Q: What does PBEsol give for Sr2Mg2Ag2Si3Ge (C2) (remark: without LO-TO splitting)?
A: The highest zone-center phonon is 409 cm⁻¹.

Q: What does r2SCAN+rVV10 give for CdIn2SiAs4 (I-42m)?
A: The electron effective mass is 0.05 electron masses.

Task: estimate the r2SCAN result for Fe2CrCSn (P4/mmm, No. 123).
Answer: lowest optical phonon at the zone centre (negative if imaginary) 151.6 cm⁻¹

Task: estimate the WC result for RbKCa2P2 (P4mm, No. 99).
Answer: calculated band gap 1.49 eV

Q: What does PET-OMAD-S (machine-learned potential) give for cubic diamond (C) (+3.38% shear strain between [001] and [110])?
A: The energy relative to the unstrained cell is 10.76 meV/atom and the shear stress is 18.67 GPa.

Task: estimate the PBEsol result for Hf2ZrC (C2/m, No. 12).
Answer: volume 18.0 Å³ per atom

Q: What does PBEsol give for ZnCd5S4Te2 (P1, No. 1)?
A: The volume is 26.4 Å³ per atom.

Task: estimate the HSE06 result for ScSb2S4Br (C2/m).
Answer: calculated band gap 1.95 eV

Task: estimate the PET-MAD-S 1.6 (machine-learned potential) result for TiTaSi2 (P2/m, No. 10).
Answer: volume 15.2 Å³ per atom

Q: What does HSE06 give for Ca2ScAgO4 (P4/mmm)?
A: The calculated band gap is 3.31 eV.

Q: What does r2SCAN give for Co2Ni (P-3m1)?
A: The density of states within about 0.4 eV of the Fermi level is 0.940 states/eV per atom, the spin polarisation near the Fermi level is -70.87 %, the highest zone-centre vibration of the computed cell is 265.9 cm⁻¹ and the largest spin moment on one atom is 1.893 μB.

Q: What does r2SCAN+rVV10 give for Zr4Te7Se (P3m1, No. 156) (remark: doubtful: it includes the strain energy of another functional's geometry)?
A: The energy of mixing from ZrTe2 and ZrSe2 in the P-3m1 structure is 4.558 meV/atom.

Q: What does rMS-RPBEl give for Ti3NbMoSi3 (P4mm, No. 99) (on the lattice of Ti3NbMoAl3)?
A: The magnetic moment is 0.19 μB per atom.

Q: What does MACE-MPA-0 (machine-learned potential) give for Zr3PdPtNiAl3 (P-6, No. 174) (remark: without LO-TO splitting)?
A: The highest zone-center phonon is 295 cm⁻¹.

Q: What does LDA give for YWB4 (P6/mmm)?
A: The calculated band gap is 0.00 eV.

Q: What does LDA give for PtGa (P63/mmc, No. 194)?
A: The density of states within about 0.2 eV of the Fermi level is 0.234 states/eV per atom.

Task: estimate the r2SCAN result for B4P3Sb (Amm2, No. 38) (+0.75% uniaxial strain along [001]).
Answer: longest distance from Sb to its first shell of neighbours 2.192 Å and mean transverse strain -0.135 %

Q: What does HSE06 give for Mg2Pd2Al (Immm) (+1% uniaxial strain along [001]) (remark: without LO-TO splitting)?
A: The highest zone-center phonon is 374 cm⁻¹.

Task: estimate the r2SCAN result for LaCdSi (I41md, No. 109) (on the lattice of LaAgSi).
Answer: density of states within about 0.2 eV of the Fermi level 0.562 states/eV per atom

Task: estimate the WC result for La2CuSi (Fm-3m, No. 225).
Answer: density of states within about 0.2 eV of the Fermi level 0.897 states/eV per atom and mean Fermi velocity 2.688 10⁵ m/s

Q: What does HSE06 give for CdZn3Se4 (R3m, No. 160) (+2.4% biaxial strain in the (11-20) plane, other dimensions held)?
A: The lowest optical phonon at the zone centre (negative if imaginary) is 37.66 cm⁻¹.

Task: estimate the r2SCAN result for Si4GeC3 (Cm, No. 8).
Answer: density 3.558 g/cm³, mean distance to the nearest neighbour 1.847 Å, lattice constant a 11.15 Å, lattice constant b 3.204 Å, lattice constant c 5.872 Å and β of the conventional cell 100.6 °

Q: What does r2SCAN-L give for CuZrSe2 (P-3m1, No. 164) (on the lattice of LiZrSe2)?
A: The density of states within about 0.2 eV of the Fermi level is 0.453 states/eV per atom and the mean Fermi velocity is 4.598 10⁵ m/s.

Q: What does r2SCAN+D3(BJ) give for MgSnSeO6 (P312)?
A: The electron effective mass is 0.37 electron masses.